CsHgI6Sc in C2; r2SCAN+rVV10; absolute value of the nuclear quadrupole coupling constant of scandium: 15.7 MHz; maximum scandium nuclear quadrupole resonance (NQR) frequency: 3.35 MHz